Computed values

Within rSCAN, Sn3Ge3Si (space group No. 8) is found to have a calculated gap between the highest occupied and lowest unoccupied levels of 0.000 eV.

Within LDA, a Bi atom occupying a Pb lattice site in α-lead dioxide (space group No. 60) (substituted fraction x = 1/8) is found to have a calculated gap between the highest occupied and lowest unoccupied levels of 0.000 eV.

A neutral Cu interstitial in CaCoS2O8 (space group C2/m) (36-atom cell) was studied in HSE06, where its calculated gap between the highest occupied and lowest unoccupied levels equals 0.306 eV, its M_tot per cell equals 8 Bohr magnetons and its largest atomic spin magnetic moment equals 2.707 Bohr magnetons.

A Cl atom occupying a F lattice site (6-fold site) in Cs2NaAuF6 (space group No. 139) (substituted fraction x = 1/18) was studied in DD-RSH-CAM, where its calculated gap between the highest occupied and lowest unoccupied levels equals 6.178 eV.

Bi substituting for Pb (site 2 of 2) in Pb3SnSe4 (space group Cmmm) (8.33% Bi) was studied in HSE06, where its calculated gap between the highest occupied and lowest unoccupied levels equals 0.000 eV.

Within PBEsol, P substituting for Sb (site 2 of 2) in hexagonal GeSb4Te7 (space group P-3m1) (1 in 12) is found to have a calculated gap between the highest occupied and lowest unoccupied levels of 0.180 eV.

A N atom occupying an O lattice site (site 1 of 3) in strontium gallate (SrGa2O4) (space group No. 40) (substituted fraction x = 1/24) was studied in HSE06, where its calculated gap between the highest occupied and lowest unoccupied levels equals 2.611 eV, its M_tot per cell equals 1 Bohr magnetons and its largest atomic spin magnetic moment equals 0.667 Bohr magnetons.

An Au atom occupying an Ag lattice site (5-fold site) in Ag6GeSO8 (space group No. 141) (substituted fraction x = 1/12) was studied in HSE06, where its calculated gap between the highest occupied and lowest unoccupied levels equals 1.169 eV.

Ta4PTe15I4 (space group P1) was studied in OFR2, where its calculated gap between the highest occupied and lowest unoccupied levels equals 0.000 eV.

Within HSE06, a neutral vacancy on the W sublattice (site 1 of 4) in ordered WS0.5Se1.5 (space group No. 156) (calculated in a cell of 48 atoms) (remark: doubtful: a hybrid seldom loses a moment, so this one has probably kept a false state from its start) is found to have a calculated gap between the highest occupied and lowest unoccupied levels of 0.000 eV, a M_tot per cell of 0.000 Bohr magnetons and a largest atomic spin magnetic moment of 0.186 Bohr magnetons.

A neutral vacancy on the Ta sublattice in lithium orthotantalate (Li3TaO4) (space group No. 12) (calculated in a cell of 48 atoms) was studied in HSE06, where its calculated gap between the highest occupied and lowest unoccupied levels equals 0.000 eV, its M_tot per cell equals 5 Bohr magnetons and its largest atomic spin magnetic moment equals 0.992 Bohr magnetons.

LaGaGe (space group No. 156) was studied in LDA, where its calculated gap between the highest occupied and lowest unoccupied levels equals 0.000 eV.

Within HSE06, MoWS2Te2 (space group No. 187) is found to have a calculated gap between the highest occupied and lowest unoccupied levels of 0.122 eV.

Within DD-RSH-CAM, a Sn atom occupying an As lattice site (site 3 of 3) in Al6P2As3Sb (space group No. 156) (substituted fraction x = 1/9) is found to have a calculated gap between the highest occupied and lowest unoccupied levels of 0.000 eV.

ordered HfSe1.5Te0.5 (space group No. 10) was studied in r²SCAN+D3(BJ)-ATM, where its calculated gap between the highest occupied and lowest unoccupied levels equals 0.000 eV.

A Co atom occupying a Li lattice site (site 1 of 2) in Li2BeSiTe4 (space group No. 82) (substituted fraction x = 1/8) was studied in HSE06, where its calculated gap between the highest occupied and lowest unoccupied levels equals 1.188 eV, its M_tot per cell equals 2 Bohr magnetons and its largest atomic spin magnetic moment equals 1.909 Bohr magnetons.